Computed values

* Sr2PrSbO6 (space group P21/c): r2SCAN root-mean-square displacement of strontium atoms along a at 298 K 0.089 angstrom, square root of the b-axis mean-square displacement of Sr at 298 K 0.087 angstrom, rms vibrational amplitude of strontium in the c direction at 298 K 0.090 angstrom, root-mean-square displacement of praseodymium atoms along a at 298 K 0.070 angstrom, square root of the b-axis mean-square displacement of Pr at 298 K 0.067 angstrom, rms vibrational amplitude of praseodymium in the c direction at 298 K 0.071 angstrom
* La6O8Se (space group R-3): r2SCAN rms vibrational amplitude of lanthanum in the c direction at 298 K 0.091 angstrom, 298 K rms displacement ⟨u_⊥c²⟩^(1/2) of lanthanum atoms 0.082 angstrom, rms vibrational amplitude of oxygen in the c direction at 298 K 0.128 angstrom, 298 K rms displacement ⟨u_⊥c²⟩^(1/2) of oxygen atoms 0.104 angstrom, rms vibrational amplitude of selenium in the c direction at 298 K 0.075 angstrom, 298 K rms displacement ⟨u_⊥c²⟩^(1/2) of selenium atoms 0.079 angstrom
* orthorhombic Au2Ca (space group Imma): r2SCAN root-mean-square displacement of calcium atoms along a at 298 K 0.132 angstrom, square root of the b-axis mean-square displacement of Ca at 298 K 0.104 angstrom, rms vibrational amplitude of calcium in the c direction at 298 K 0.139 angstrom, root-mean-square displacement of gold atoms along a at 298 K 0.133 angstrom, square root of the b-axis mean-square displacement of Au at 298 K 0.141 angstrom, rms vibrational amplitude of gold in the c direction at 298 K 0.136 angstrom
* tetragonal GaCd2AgTe4 (space group I-42m): r2SCAN+rVV10 rms vibrational amplitude of silver in the c direction at 298 K 0.179 angstrom, 298 K rms displacement ⟨u_⊥c²⟩^(1/2) of silver atoms 0.174 angstrom, rms vibrational amplitude of cadmium in the c direction at 298 K 0.152 angstrom, 298 K rms displacement ⟨u_⊥c²⟩^(1/2) of cadmium atoms 0.154 angstrom, rms vibrational amplitude of gallium in the c direction at 298 K 0.121 angstrom, 298 K rms displacement ⟨u_⊥c²⟩^(1/2) of gallium atoms 0.127 angstrom
* Ba2CdB6O12 (space group R-3): r2SCAN rms vibrational amplitude of barium in the c direction at 298 K 0.111 angstrom, 298 K rms displacement ⟨u_⊥c²⟩^(1/2) of barium atoms 0.092 angstrom, rms vibrational amplitude of cadmium in the c direction at 298 K 0.099 angstrom, 298 K rms displacement ⟨u_⊥c²⟩^(1/2) of cadmium atoms 0.091 angstrom, rms vibrational amplitude of boron in the c direction at 298 K 0.118 angstrom, 298 K rms displacement ⟨u_⊥c²⟩^(1/2) of boron atoms 0.085 angstrom
* triclinic Na2BSO4F3 (space group P-1): r2SCAN root-mean-square displacement of sodium atoms along a at 298 K 0.146 angstrom, square root of the b-axis mean-square displacement of Na at 298 K 0.140 angstrom, rms vibrational amplitude of sodium in the c direction at 298 K 0.143 angstrom, root-mean-square displacement of boron atoms along a at 298 K 0.111 angstrom, square root of the b-axis mean-square displacement of B at 298 K 0.118 angstrom, rms vibrational amplitude of boron in the c direction at 298 K 0.110 angstrom
* monoclinic CsNa2Be6B5O15 (space group C2): r2SCAN root-mean-square displacement of oxygen atoms along a at 298 K 0.110 angstrom, square root of the b-axis mean-square displacement of O at 298 K 0.118 angstrom, rms vibrational amplitude of oxygen in the c direction at 298 K 0.096 angstrom
* rhombohedral Ta2Li16ON8 (space group R-3): r2SCAN rms vibrational amplitude of nitrogen in the c direction at 298 K 0.077 angstrom, 298 K rms displacement ⟨u_⊥c²⟩^(1/2) of nitrogen atoms 0.077 angstrom
* orthorhombic CuYSrS3 (space group Pnma): r2SCAN root-mean-square displacement of strontium atoms along a at 298 K 0.126 angstrom, square root of the b-axis mean-square displacement of Sr at 298 K 0.084 angstrom, rms vibrational amplitude of strontium in the c direction at 298 K 0.095 angstrom, root-mean-square displacement of yttrium atoms along a at 298 K 0.080 angstrom, square root of the b-axis mean-square displacement of Y at 298 K 0.075 angstrom, rms vibrational amplitude of yttrium in the c direction at 298 K 0.091 angstrom
* rhombohedral GaZnAsS (space group R3m): r2SCAN rms vibrational amplitude of sulfur in the c direction at 298 K 0.085 angstrom, 298 K rms displacement ⟨u_⊥c²⟩^(1/2) of sulfur atoms 0.091 angstrom
* monoclinic Cd2Mg2TeSe3 (space group C2): r2SCAN+rVV10 root-mean-square displacement of magnesium atoms along a at 298 K 0.130 angstrom, square root of the b-axis mean-square displacement of Mg at 298 K 0.132 angstrom, rms vibrational amplitude of magnesium in the c direction at 298 K 0.133 angstrom, root-mean-square displacement of cadmium atoms along a at 298 K 0.142 angstrom, square root of the b-axis mean-square displacement of Cd at 298 K 0.144 angstrom, rms vibrational amplitude of cadmium in the c direction at 298 K 0.143 angstrom
* monoclinic CuZrF6·4H2O (space group P2_1/c): r2SCAN+rVV10 root-mean-square displacement of fluorine atoms along a at 298 K 0.184 angstrom, square root of the b-axis mean-square displacement of F at 298 K 0.157 angstrom, rms vibrational amplitude of fluorine in the c direction at 298 K 0.153 angstrom
* triclinic VSc2O5 (space group P1): r2SCAN+U root-mean-square displacement of oxygen atoms along a at 298 K 0.079 angstrom, square root of the b-axis mean-square displacement of O at 298 K 0.080 angstrom, rms vibrational amplitude of oxygen in the c direction at 298 K 0.077 angstrom
* Ta2Co2AlSb (space group I-42d): r2SCAN rms vibrational amplitude of tantalum in the c direction at 298 K 0.055 angstrom, 298 K rms displacement ⟨u_⊥c²⟩^(1/2) of tantalum atoms 0.055 angstrom, rms vibrational amplitude of cobalt in the c direction at 298 K 0.057 angstrom, 298 K rms displacement ⟨u_⊥c²⟩^(1/2) of cobalt atoms 0.056 angstrom, rms vibrational amplitude of aluminum in the c direction at 298 K 0.064 angstrom, 298 K rms displacement ⟨u_⊥c²⟩^(1/2) of aluminum atoms 0.067 angstrom
* Ga2O(PO4) (space group P-1): r2SCAN root-mean-square displacement of oxygen atoms along a at 298 K 0.078 angstrom, square root of the b-axis mean-square displacement of O at 298 K 0.082 angstrom, rms vibrational amplitude of oxygen in the c direction at 298 K 0.076 angstrom
* double perovskite OsPr2LiO6: r2SCAN root-mean-square displacement of osmium atoms along a at 298 K 0.060 angstrom, square root of the b-axis mean-square displacement of Os at 298 K 0.062 angstrom, rms vibrational amplitude of osmium in the c direction at 298 K 0.059 angstrom, root-mean-square displacement of oxygen atoms along a at 298 K 0.084 angstrom, square root of the b-axis mean-square displacement of O at 298 K 0.085 angstrom, rms vibrational amplitude of oxygen in the c direction at 298 K 0.082 angstrom